Relaxed structures from a DFT study of Sn on Ga's site at the Ga core of the perfect 60° dislocation in GaAs (F-43m)

They can include metastable forms and reference structures, such as a clean host or a free molecule. Learned potentials proposed many of the starting structures, and made any amorphous part.

The defect in the dipole's cell (As288Ga287Sn, charge -1), relaxed in r2SCAN:
576
Lattice="18.9511 -19.7375 -0.8986 22.6495 19.7375 0.508 0 0 16.0337" pbc="T T T"
As 24.749 -0.442 -0.225
As 23.006 -3.716 0.013
Ga 18.335 -2.881 0
Ga 25.309 -2.867 0.015
Ga 23.175 -6.175 0.142
As 16.1 -3.755 0.087
As 20.653 -16.856 0.207
Ga 23.03 -16.021 0.206
As 23.192 -13.555 0.236
As 25.609 -10.27 0.231
Ga 20.924 -9.454 0.222
As 20.869 -6.996 0.164
As 27.96 -6.91 0.206
Ga 16.267 -6.196 0.224
As 30.345 -3.411 0.173
Ga 16.128 -16.038 0.262
As 16.275 -13.584 0.325
Ga 25.556 -12.76 0.252
Ga 18.577 -12.742 0.265
As 18.62 -10.287 0.267
Ga 27.955 -9.428 0.271
Ga 30.301 -5.965 0.269
Ga 14.067 -9.482 0.386
As 14.012 -7.059 0.391
Ga 11.647 -3.019 0.417
Ga 32.908 -2.75 0.448
As 11.142 -0.644 0.386
As 11.784 -10.287 0.514
Ga 9.474 -6.369 0.623
As 33.628 -0.36 0.564
Ga 35.986 0.43 0.648
As 7.161 -7.044 0.73
As 9.473 -3.986 0.745
As 40.453 -0.437 0.653
As 36.473 2.861 0.823
Ga 5.174 -2.853 0.877
Ga 1.216 0.445 1.044
Ga 30.076 0.923 0.957
Ga 32.105 3.982 0.99
Ga 34.436 7.044 0.958
As 5.717 -0.437 1.072
Ga 8.142 0.333 1.068
As 8.826 2.747 1.139
As 32.122 6.372 1.06
Ga 29.81 10.285 1.173
As 29.825 3.291 1.277
Ga 11.36 3.454 1.267
As 11.316 6.005 1.252
Ga 13.652 6.926 1.33
Ga 27.543 7.108 1.283
As 13.658 9.448 1.275
As 27.511 9.523 1.283
Ga 16.005 10.269 1.348
As 16.067 12.755 1.345
Ga 25.331 13.595 1.346
Ga 25.451 3.734 1.421
As 18.406 6.15 1.415
As 25.307 6.186 1.373
Ga 20.713 6.979 1.415
As 20.67 9.442 1.381
Ga 22.975 10.28 1.36
As 23.029 12.738 1.382
Ga 18.427 13.554 1.392
As 18.631 16.018 1.446
As 25.507 16.047 1.419
As 14.446 -0.544 1.547
As 16.252 2.835 1.469
As 23.208 2.862 1.527
Ga 18.556 3.683 1.503
Ga 21.005 16.864 1.46
Ga 16.674 0.385 1.673
As 21.348 -0.442 1.764
As 28.207 -0.325 1.796
Ga 23.602 0.42 1.756
As 19.516 -3.719 2.027
Ga 21.792 -2.882 1.988
As 26.603 -3.645 2.061
Ga 14.933 -2.93 2.074
Ga 28.936 -2.704 2.085
Ga 19.541 -16.02 2.219
Ga 22.04 -12.731 2.24
As 22.092 -10.266 2.229
Ga 24.423 -9.448 2.225
As 17.418 -7.017 2.229
As 24.388 -6.974 2.161
Ga 19.695 -6.173 2.16
Ga 26.713 -6.121 2.184
As 17.207 -16.882 2.254
As 19.71 -13.562 2.261
Ga 15.169 -12.739 2.342
As 29.119 -10.312 2.294
Ga 17.478 -9.464 2.276
As 31.476 -6.879 2.301
As 15.194 -10.303 2.375
Ga 12.87 -6.266 2.413
Ga 33.856 -6.123 2.442
As 12.751 -3.853 2.4
Ga 10.636 -9.522 2.542
As 34.02 -3.641 2.482
As 10.613 -7.123 2.6
Ga 36.456 -2.867 2.555
Sn 32.233 0.659 2.585
As 37.004 -0.44 2.66
Ga 39.377 0.419 2.666
Ga 6.075 -6.204 2.76
Ga 8.465 -3.093 2.792
Ga 35.453 3.765 2.845
As 6.163 -3.772 2.856
As 35.526 6.195 2.939
As 2.286 -0.412 3.043
As 33.138 3.109 2.976
As 9.056 -0.726 3.094
Ga 4.661 0.44 3.075
As 5.21 2.868 3.106
Ga 7.657 3.624 3.138
Ga 30.981 7.116 3.098
As 7.762 6.116 3.162
Ga 10.141 6.896 3.235
As 30.962 9.521 3.154
As 12.669 2.707 3.311
Ga 28.715 3.97 3.29
As 28.686 6.37 3.288
Ga 12.488 10.328 3.257
Ga 26.387 10.322 3.303
As 26.423 12.755 3.338
Ga 13.149 0.235 3.429
Ga 14.99 3.637 3.429
As 14.879 6.123 3.358
As 21.88 6.159 3.428
Ga 17.209 6.963 3.404
Ga 24.16 7.004 3.38
As 17.182 9.44 3.362
As 24.112 9.456 3.36
Ga 19.512 10.26 3.385
As 19.575 12.726 3.394
Ga 21.904 13.563 3.395
Ga 24.439 16.893 3.439
As 19.765 2.856 3.534
As 26.572 2.935 3.464
Ga 22.041 3.702 3.514
As 22.105 16.022 3.454
As 17.893 -0.447 3.728
Ga 20.152 0.408 3.726
Ga 27.04 0.523 3.735
As 24.817 -0.416 3.801
As 23.017 -3.703 4.022
Ga 18.335 -2.881 4.01
Ga 25.322 -2.852 4.02
Ga 23.181 -6.166 4.149
As 16.099 -3.756 4.096
As 20.651 -16.855 4.215
Ga 23.03 -16.021 4.214
As 23.191 -13.554 4.244
As 25.608 -10.27 4.239
Ga 20.926 -9.45 4.231
As 20.874 -6.99 4.172
As 27.958 -6.912 4.211
Ga 16.266 -6.197 4.233
As 30.329 -3.418 4.175
Ga 16.12 -16.037 4.268
As 16.271 -13.583 4.333
Ga 25.555 -12.76 4.26
Ga 18.575 -12.741 4.272
As 18.622 -10.285 4.275
Ga 27.954 -9.43 4.278
Ga 30.299 -5.974 4.272
Ga 14.066 -9.484 4.395
As 14.011 -7.062 4.4
Ga 11.648 -3.02 4.426
As 11.143 -0.645 4.395
As 11.783 -10.293 4.522
Ga 32.869 -2.756 4.48
Ga 9.475 -6.369 4.633
As 7.162 -7.047 4.74
As 40.447 -0.438 4.661
As 33.504 -0.33 4.686
Ga 35.922 0.449 4.653
As 9.473 -3.986 4.754
As 36.454 2.87 4.839
Ga 5.176 -2.854 4.885
Ga 32.119 3.978 5.038
Ga 34.438 7.037 4.969
As 5.723 -0.438 5.079
Ga 8.145 0.332 5.075
Ga 1.213 0.446 5.051
As 8.827 2.746 5.147
As 32.123 6.366 5.079
As 29.88 3.151 5.235
Ga 29.812 10.282 5.184
Ga 11.36 3.453 5.275
As 11.316 6.005 5.26
Ga 13.652 6.926 5.337
Ga 27.545 7.111 5.305
As 13.658 9.448 5.282
As 27.512 9.525 5.3
As 18.406 6.148 5.424
As 25.306 6.195 5.391
Ga 20.713 6.978 5.426
As 20.671 9.44 5.391
Ga 16.004 10.27 5.355
Ga 22.975 10.278 5.371
As 23.031 12.736 5.391
As 16.067 12.756 5.351
Ga 18.428 13.554 5.399
Ga 25.332 13.594 5.359
As 25.509 16.045 5.428
As 16.253 2.834 5.479
As 23.202 2.863 5.542
Ga 18.557 3.683 5.513
Ga 25.435 3.748 5.461
As 18.63 16.018 5.452
Ga 21.004 16.863 5.466
As 14.445 -0.545 5.557
Ga 16.673 0.385 5.684
As 21.358 -0.44 5.772
As 28.263 -0.351 5.79
Ga 23.614 0.421 5.76
As 19.52 -3.717 6.036
Ga 21.796 -2.88 5.998
Ga 30.255 0.912 6.039
As 26.607 -3.648 6.07
Ga 14.933 -2.931 6.082
Ga 28.956 -2.757 6.122
Ga 19.536 -16.02 6.226
Ga 22.038 -12.73 6.248
As 22.093 -10.265 6.237
Ga 24.424 -9.447 6.233
As 17.42 -7.015 6.237
As 24.39 -6.972 6.169
Ga 19.697 -6.171 6.169
Ga 26.718 -6.126 6.193
As 17.198 -16.882 6.261
As 19.708 -13.562 6.269
As 29.119 -10.312 6.301
Ga 17.48 -9.461 6.285
As 31.476 -6.881 6.308
Ga 15.175 -12.734 6.354
As 15.196 -10.299 6.384
Ga 12.869 -6.269 6.422
Ga 33.857 -6.125 6.449
As 12.751 -3.856 6.409
As 34.023 -3.641 6.49
Ga 10.637 -9.526 6.552
As 10.613 -7.126 6.609
Ga 36.458 -2.863 6.558
As 36.974 -0.43 6.656
Ga 39.361 0.421 6.665
Ga 32.559 0.718 6.741
Ga 6.075 -6.207 6.769
Ga 8.464 -3.094 6.801
As 6.162 -3.775 6.865
Ga 35.451 3.783 6.87
As 2.294 -0.411 7.043
As 33.163 3.075 6.996
As 35.533 6.207 6.953
As 9.054 -0.727 7.103
Ga 4.666 0.441 7.079
As 5.212 2.869 7.113
Ga 7.658 3.625 7.145
Ga 30.99 7.112 7.118
As 7.762 6.117 7.17
Ga 10.141 6.896 7.243
As 30.962 9.516 7.166
As 12.668 2.706 7.319
Ga 28.763 3.914 7.272
As 28.708 6.323 7.281
Ga 12.488 10.326 7.264
Ga 26.39 10.315 7.321
Ga 13.145 0.234 7.437
Ga 14.988 3.636 7.437
As 14.877 6.122 7.366
As 21.881 6.158 7.44
Ga 17.207 6.962 7.411
Ga 24.16 7.007 7.398
As 17.181 9.437 7.367
As 24.111 9.457 7.373
Ga 19.51 10.259 7.392
As 19.576 12.724 7.399
As 26.424 12.75 7.351
Ga 21.904 13.562 7.402
Ga 24.44 16.896 7.444
As 19.765 2.856 7.546
As 26.597 2.918 7.469
Ga 22.04 3.701 7.531
As 22.108 16.02 7.458
As 17.897 -0.446 7.736
Ga 20.158 0.409 7.735
As 24.829 -0.428 7.805
Ga 27.055 0.501 7.758
As 23.019 -3.704 8.031
Ga 18.336 -2.881 8.018
Ga 25.328 -2.865 8.036
As 16.1 -3.756 8.104
As 20.652 -16.854 8.22
Ga 23.03 -16.02 8.219
As 25.609 -10.269 8.247
Ga 20.926 -9.45 8.239
As 20.875 -6.99 8.181
As 27.96 -6.913 8.222
Ga 16.266 -6.197 8.241
Ga 23.182 -6.167 8.159
As 30.343 -3.43 8.199
Ga 16.118 -16.038 8.281
As 16.272 -13.583 8.344
As 23.192 -13.553 8.251
Ga 25.556 -12.76 8.268
Ga 18.576 -12.741 8.282
As 18.622 -10.285 8.284
Ga 27.955 -9.431 8.287
Ga 30.304 -5.984 8.284
Ga 14.064 -9.486 8.405
As 14.01 -7.063 8.409
Ga 11.646 -3.022 8.434
As 11.141 -0.647 8.404
As 11.781 -10.296 8.533
Ga 32.889 -2.739 8.487
Ga 9.473 -6.373 8.641
As 40.462 -0.439 8.646
As 7.16 -7.053 8.749
As 33.522 -0.319 8.693
Ga 35.931 0.441 8.679
As 9.472 -3.989 8.763
Ga 5.175 -2.851 8.893
As 36.456 2.868 8.854
Ga 1.223 0.447 9.047
Ga 34.436 7.034 8.984
As 5.72 -0.436 9.087
Ga 8.143 0.333 9.084
Ga 32.131 3.95 9.051
As 32.126 6.345 9.094
As 8.826 2.747 9.155
Ga 29.811 10.275 9.196
As 29.894 3.11 9.261
Ga 11.359 3.453 9.284
As 11.315 6.005 9.268
Ga 13.651 6.925 9.346
Ga 27.567 7.061 9.314
As 13.657 9.446 9.29
As 27.52 9.488 9.304
As 18.403 6.149 9.431
As 25.313 6.182 9.397
Ga 20.709 6.98 9.434
As 20.668 9.441 9.399
Ga 16.005 10.264 9.36
Ga 22.971 10.281 9.38
As 16.071 12.748 9.353
As 23.028 12.739 9.399
Ga 18.43 13.552 9.403
Ga 25.328 13.602 9.364
As 25.507 16.051 9.435
As 16.25 2.834 9.486
As 23.219 2.859 9.549
Ga 18.553 3.683 9.521
Ga 25.461 3.734 9.479
As 18.636 16.015 9.451
Ga 21.01 16.863 9.469
As 14.442 -0.546 9.563
Ga 16.669 0.384 9.689
As 21.369 -0.439 9.777
As 28.286 -0.355 9.815
Ga 23.632 0.418 9.773
As 19.52 -3.716 10.043
Ga 21.797 -2.88 10.006
As 26.61 -3.651 10.085
Ga 14.931 -2.932 10.09
Ga 28.96 -2.763 10.139
Ga 30.298 0.879 10.119
Ga 19.542 -16.018 10.233
As 22.094 -10.265 10.245
Ga 24.424 -9.448 10.242
As 17.419 -7.015 10.245
As 24.391 -6.973 10.179
Ga 19.697 -6.171 10.177
Ga 26.719 -6.129 10.204
As 17.21 -16.879 10.267
As 19.712 -13.561 10.277
Ga 22.041 -12.73 10.256
As 29.119 -10.314 10.311
Ga 17.48 -9.461 10.294
As 31.478 -6.886 10.32
Ga 15.174 -12.735 10.364
As 15.196 -10.299 10.393
Ga 12.868 -6.27 10.431
Ga 33.862 -6.137 10.449
As 12.75 -3.857 10.417
As 34.04 -3.662 10.479
Ga 10.633 -9.529 10.561
As 10.611 -7.129 10.618
Ga 36.475 -2.869 10.562
As 37.048 -0.445 10.637
Ga 39.405 0.42 10.657
Ga 6.073 -6.203 10.774
Ga 8.463 -3.093 10.809
Ga 32.619 0.708 10.761
As 6.161 -3.772 10.872
Ga 35.448 3.78 10.885
As 33.161 3.075 11.028
As 35.534 6.204 10.967
As 9.053 -0.726 11.111
As 2.286 -0.409 11.052
Ga 4.661 0.441 11.088
As 5.21 2.869 11.121
Ga 30.989 7.098 11.13
Ga 7.657 3.624 11.153
As 7.761 6.116 11.178
As 30.961 9.504 11.175
As 12.667 2.706 11.327
Ga 28.803 3.853 11.349
As 28.719 6.278 11.3
Ga 10.14 6.895 11.251
Ga 12.489 10.323 11.274
Ga 26.386 10.321 11.307
As 26.422 12.755 11.349
Ga 13.146 0.235 11.445
Ga 14.987 3.637 11.446
As 14.877 6.123 11.375
As 21.879 6.157 11.443
Ga 17.207 6.962 11.42
Ga 24.16 7.001 11.401
As 17.181 9.438 11.377
As 24.11 9.454 11.376
Ga 19.509 10.261 11.401
As 19.574 12.726 11.408
Ga 21.902 13.565 11.41
As 19.766 2.857 11.549
As 26.61 2.9 11.488
Ga 22.043 3.7 11.533
As 22.106 16.023 11.467
Ga 24.439 16.898 11.454
As 17.891 -0.448 11.738
Ga 20.15 0.408 11.733
As 24.839 -0.429 11.817
Ga 27.08 0.481 11.797
As 23.016 -3.707 12.039
Ga 18.334 -2.882 12.025
Ga 25.324 -2.866 12.048
As 16.098 -3.757 12.112
As 20.653 -16.854 12.23
Ga 23.031 -16.021 12.229
Ga 20.926 -9.451 12.248
As 20.873 -6.991 12.189
As 27.961 -6.913 12.233
Ga 16.264 -6.198 12.249
Ga 23.18 -6.169 12.167
As 30.352 -3.427 12.209
Ga 16.125 -16.037 12.288
As 23.192 -13.554 12.26
Ga 25.556 -12.76 12.277
Ga 18.579 -12.74 12.29
As 18.623 -10.285 12.292
As 25.609 -10.27 12.256
Ga 27.955 -9.43 12.296
Ga 30.306 -5.977 12.293
As 16.278 -13.583 12.351
Ga 14.061 -9.489 12.413
As 14.009 -7.065 12.417
Ga 11.647 -3.02 12.442
As 11.141 -0.645 12.412
As 11.778 -10.301 12.541
Ga 32.918 -2.766 12.474
Ga 9.473 -6.37 12.648
As 33.676 -0.388 12.614
As 40.46 -0.437 12.665
Ga 36.025 0.426 12.653
As 7.16 -7.046 12.753
As 9.472 -3.987 12.77
Ga 5.173 -2.852 12.901
As 36.471 2.864 12.86
Ga 34.425 7.026 12.995
As 5.716 -0.436 13.096
Ga 8.14 0.333 13.092
Ga 1.22 0.447 13.063
Ga 32.089 3.926 13.083
As 32.117 6.327 13.108
As 8.825 2.747 13.164
Ga 29.809 10.283 13.196
Ga 11.358 3.453 13.292
As 11.315 6.005 13.277
Ga 27.546 7.1 13.286
As 13.657 9.447 13.301
As 27.511 9.517 13.292
As 29.89 3.016 13.359
As 18.405 6.15 13.44
As 25.31 6.178 13.398
Ga 13.651 6.926 13.355
Ga 20.712 6.979 13.441
As 20.669 9.442 13.406
Ga 16.005 10.265 13.37
Ga 22.973 10.281 13.385
As 16.069 12.749 13.364
As 23.028 12.739 13.406
Ga 18.428 13.552 13.414
Ga 25.33 13.597 13.37
As 25.506 16.048 13.444
As 16.252 2.835 13.493
Ga 18.556 3.684 13.527
Ga 25.462 3.725 13.489
As 18.637 16.015 13.464
Ga 21.01 16.865 13.481
As 14.445 -0.544 13.571
As 23.212 2.862 13.551
Ga 16.674 0.385 13.697
As 21.345 -0.444 13.773
As 28.296 -0.355 13.843
Ga 23.598 0.418 13.76
Ga 21.791 -2.883 14.012
As 19.516 -3.719 14.051
As 26.601 -3.66 14.093
Ga 14.933 -2.93 14.098
Ga 28.942 -2.745 14.131
Ga 19.543 -16.02 14.244
As 24.385 -6.979 14.187
Ga 19.695 -6.173 14.185
Ga 26.711 -6.131 14.213
As 17.212 -16.882 14.277
As 19.711 -13.563 14.286
Ga 22.04 -12.732 14.266
As 22.092 -10.268 14.254
As 29.119 -10.313 14.32
Ga 17.479 -9.462 14.301
Ga 24.421 -9.452 14.25
As 17.418 -7.016 14.253
As 31.476 -6.88 14.331
Ga 15.176 -12.736 14.369
As 15.196 -10.3 14.401
Ga 12.87 -6.266 14.438
As 12.751 -3.853 14.425
Ga 33.861 -6.137 14.462
As 34.039 -3.662 14.495
Ga 30.313 0.794 14.468
Ga 10.636 -9.52 14.567
As 10.614 -7.122 14.625
Ga 36.472 -2.869 14.574
Ga 32.674 0.623 14.577
As 37.04 -0.444 14.67
Ga 39.398 0.418 14.681
Ga 6.074 -6.204 14.783
Ga 8.463 -3.093 14.817
As 6.161 -3.772 14.88
Ga 35.438 3.776 14.886
As 33.171 3.019 15.018
As 35.537 6.201 14.97
As 9.053 -0.726 15.119
As 2.284 -0.41 15.066
Ga 4.659 0.441 15.099
As 5.21 2.869 15.131
Ga 30.973 7.125 15.12
Ga 7.656 3.624 15.163
As 7.762 6.117 15.187
As 30.961 9.527 15.177
As 12.669 2.707 15.336
Ga 28.755 3.988 15.274
As 28.678 6.381 15.285
Ga 10.14 6.896 15.26
Ga 12.487 10.328 15.284
Ga 26.388 10.316 15.318
As 14.878 6.123 15.384
Ga 17.208 6.964 15.429
Ga 24.163 7.005 15.402
As 17.181 9.44 15.387
As 24.111 9.456 15.383
Ga 19.51 10.261 15.409
As 19.574 12.727 15.419
As 26.423 12.752 15.359
Ga 21.903 13.565 15.42
Ga 13.148 0.235 15.454
As 26.618 2.89 15.485
Ga 14.989 3.637 15.454
Ga 22.04 3.699 15.538
As 21.882 6.158 15.451
As 22.104 16.024 15.479
Ga 24.438 16.896 15.464
As 19.764 2.856 15.557
As 17.896 -0.446 15.75
Ga 20.156 0.409 15.745
Ga 26.982 0.423 15.758
